{"formula": "alpha-quartz SiO2", "sg": "P3_221, No. 154", "case": "Se-on-O substitution, charge +1, spin 1/2, about C1 symmetry, nucleus: Se with 2 Si at 2.28 to 2.30 Å, part of the defect and with the most spin", "xc": "HSE06", "remark": "the isotropic part lacks core polarization; in a test radical the isotropic part was over 25% off the all-electron value", "smallest-magnitude principal value of the ⁷⁷Se hyperfine tensor [MHz]": -445, "principal value of A(⁷⁷Se) of intermediate magnitude [MHz]": -453, "selenium-77 hyperfine interaction tensor eigenvalue with the largest absolute value [MHz]": 853}
{"formula": "zincite (ZnO)", "case": "Se-on-O substitution, charge +1, spin 1/2, about C1 symmetry, nucleus: Se with 4 Zn at 2.38 to 2.49 Å, part of the defect and with the most spin", "xc": "HSE06", "remark": "the isotropic part lacks core polarization; in a test radical the isotropic part was over 25% off the all-electron value", "smallest-magnitude principal value of the ⁷⁷Se hyperfine tensor [MHz]": -356, "principal value of A(⁷⁷Se) of intermediate magnitude [MHz]": -357, "selenium-77 hyperfine interaction tensor eigenvalue with the largest absolute value [MHz]": 545}